- Si2COS (#9): PBE (remark: doubtful) reciprocal of the direction-averaged inverse hole effective mass 1.987 m0
- GaYAlN3 (#12): PBEsol reciprocal of the direction-averaged inverse hole effective mass 0.654 m0
- Cs5AgSe2S (#8): PBEsol+D3 reciprocal of the direction-averaged inverse hole effective mass 1.860 m0
- Y2Sc2Ga3N7 (Imm2): PBEsol reciprocal of the direction-averaged inverse hole effective mass 0.436 m0, highest Γ-point phonon frequency of the simulation cell 655.9 cm-1
- GeSiO3 (#148), 2D sheet, 2 layers: GLLB-SC reciprocal of the direction-averaged inverse hole effective mass 1.175 m0
- Bi2Se2IBr (#31): r2SCAN reciprocal of the direction-averaged inverse hole effective mass 1.027 m0
- BN (Fmm2), sheet, 1 layer: r2SCAN reciprocal of the direction-averaged inverse hole effective mass 0.658 m0
- InGaSc2Al4O12 (#2): PBE reciprocal of the direction-averaged inverse hole effective mass 1.280 m0, Hill-averaged shear modulus G_H 65.01 GPa, aggregate Young's modulus Y (VRH) 168.9 GPa, highest Γ-point phonon frequency of the simulation cell 767.4 cm-1
- GaAlS3 (#8): PBE+D3(BJ) (remark: doubtful) reciprocal of the direction-averaged inverse hole effective mass 1.033 m0
- Mg6Zn2Te7Se (#44): r2SCAN reciprocal of the direction-averaged inverse hole effective mass 0.377 m0
- RuSeTe (Pmn21): rSCAN reciprocal of the direction-averaged inverse hole effective mass 0.597 m0
- Zn2SnGeO6 (#146): PBEsol reciprocal of the direction-averaged inverse hole effective mass 2.374 m0, Hill-averaged shear modulus G_H 46.68 GPa, aggregate Young's modulus Y (VRH) 127.5 GPa, highest Γ-point phonon frequency of the simulation cell 620.9 cm-1, VRH Poisson's ratio 0.365, polycrystalline longitudinal sound velocity 5.880 km/s
- RbLuOS (#160): PBE (remark: doubtful) reciprocal of the direction-averaged inverse hole effective mass 0.573 m0
- chromium trichloride (#12): vdW-DF (remark: doubtful) reciprocal of the direction-averaged inverse hole effective mass 2.669 m0
- Cd8Zn4SeS7Te4 (P1): PBEsol reciprocal of the direction-averaged inverse hole effective mass 0.265 m0, alloy formation enthalpy from the Cm parent compounds Cd2ZnSe2Te and Cd2ZnS2Te -3.133 meV/atom
- CdPb3O4 (P4mm), sheet, 2 layers: LDA reciprocal of the direction-averaged inverse hole effective mass 0.639 m0
- indium monotelluride (#160), 2D sheet, 3 layers: PBE+D3(BJ) reciprocal of the direction-averaged inverse hole effective mass 0.881 m0
- BiSbSeTe2 (#160), 2D sheet, 3 layers: PBE+D3(BJ) (remark: doubtful: the gap is so narrow that the bands may be inverted) reciprocal of the direction-averaged inverse hole effective mass 1.355 m0
- Ga4TeSe3 (#8): LDA reciprocal of the direction-averaged inverse hole effective mass 0.194 m0
- bismuth telluride iodide (#186), 2D sheet, 4 layers: r2SCAN+D3(BJ) reciprocal of the direction-averaged inverse hole effective mass 0.956 m0
- InGaAl3As5 (#44): PBEsol reciprocal of the direction-averaged inverse hole effective mass 0.161 m0, Hill-averaged shear modulus G_H 36.82 GPa, aggregate Young's modulus Y (VRH) 93.61 GPa
- YAl2InN4 (#10): PBEsol reciprocal of the direction-averaged inverse hole effective mass 0.547 m0
- BiSb3I12 (#146): AM05 reciprocal of the direction-averaged inverse hole effective mass 1.533 m0
- TlSrI3 (#63): r2SCAN reciprocal of the direction-averaged inverse hole effective mass 3.405 m0